DFT results

Q: What does r²SCAN give for HfWC2 in P63/mmc?
A: The ΔE_f is -0.61 eV per atom.

Q: What does r²SCAN give for Ti2Sr7O11 in I4/mmm, tetragonal?
A: The mass per unit volume is 4.94 g/cc and the atomization energy per atom is 5.88 eV per atom.

Task: estimate the r²SCAN result for SrLu2ThO6 in Pmc21.
Answer: mass per unit volume 8.75 g/cc, energy above the convex hull of competing phases 60 meV atom⁻¹ and atomization energy per atom 7.09 eV per atom

Q: What does G₀W₀@r2SCAN give for CaSr2TeO6 in P21/c, monoclinic (start: r²SCAN)?
A: The minimum direct band gap E_g (G0W0 on r2SCAN) is 6.33 eV and the direct QP gap minus fundamental QP gap (G_0W_0 from r2SCAN) is 0.08 eV.

Task: estimate the r2SCAN+rVV10 result for PdCl2 in P42/nmc, tetragonal.
Answer: magnetic moment 0.00 Bohr magnetons per atom

Q: What does r²SCAN give for TaHfSe in P4/nmm, tetragonal?
A: The mass per unit volume is 11.80 g/cc, the energy above the convex hull of competing phases is 29 meV atom⁻¹, the atomization energy per atom is 6.48 eV per atom and the electronic density of states at the Fermi level N(E_F) is 0.68 per eV per atom.

Q: What does r2SCAN+rVV10 give for ReNCl5 in P-1?
A: The magnetic moment is 0.00 Bohr magnetons per atom.

Task: estimate the r²SCAN result for BiPbCs in C2221, orthorhombic.
Answer: magnetic moment 0.00 Bohr magnetons per atom